First-principles data

Compound & Symmetry & Functional & Remark & E$_{f}$ [eV/atom] \\
\hline
CuAgGa2Se4 & P1 & MS1 & doubtful: it includes the strain energy of another functional's geometry & -0.38 \\
RbGeCl$_{3}$ & R-3 & r2SCAN & - & -1.45 \\
CrGa$_{2}$S$_{4}$ (chromium gallium sulfide) & P-3m1 & r2SCAN+rVV10 & - & -0.89 \\
ordered BaPdSe$_{0.5}$S$_{1.5}$ & C2 & optB88-vdW & doubtful: it includes the strain energy of another functional's geometry & -1.49 \\
ScAuTe2 & R-3m & r2SCAN+rVV10 & - & -0.67 \\
Li$_{3}$LaAs$_{2}$ (lithium lanthanum arsenide) & P-3m1 & PBEsol & - & -1.03 \\
intermetallic TaMo$_{3}$Rh$_{2}$Co$_{2}$ & Fmm2 & PBEsol & - & -0.14 \\
intermetallic CoNi$_{3}$Cu$_{2}$ & P-3m1 & r2SCAN+rVV10 & - & 0.05 \\
Cs$_{2}$PdTe$_{2}$ (cesium palladium telluride) & Immm & r2SCAN & doubtful: it includes the strain energy of another functional's geometry & -0.97 \\
La$_{2}$ScAlO$_{6}$ (lanthanum scandium aluminum oxide) & P-6m2 & MS2 & - & -3.08 \\
ordered Ta$_{1.5}$Nb$_{0.5}$SnS$_{6}$ & P1 & MACE-MPA-0 (machine-learned potential) & - & -0.67 \\
KTlCdSnTe$_{4}$ & I222 & PBEsol & - & -0.44 \\